Computed values

Ti diffusion along the Σ13 (31-40)[0001] symmetric tilt grain boundary in hcp Ru / r2SCAN meta-GGA (remark: this method missed its lab check) / Ti_Ru–V_Ru pair migration barrier along [0001] 1.62 eV / Ti_Ru–V_Ru pair migration barrier along [5-720] 1.77 eV / barrier to titanium migration by an interstitial or interstitialcy mechanism along [0001] 1.10 eV
m-zirconium oxide, complex of Al replacing Zr and Cl replacing O, charge -1, spin 1/2, on the O site with 3 Zr at a mean 2.09 Å, about C1 symmetry, nucleus: Cl with 1 Al at 2.33 Å and 2 Zr at 2.52 to 2.53 Å, part of the defect, 2.52 Å from the atom with the most spin / r²SCAN on HSE06 geometries (remark: the isotropic part lacks core polarization; in a test radical the isotropic part was over 25% off the all-electron value) / ³⁵Cl isotropic hyperfine coupling constant 0.07 MHz / axial part b of the chlorine-35 hyperfine interaction (where A∥ = a + 2b) 0.54 MHz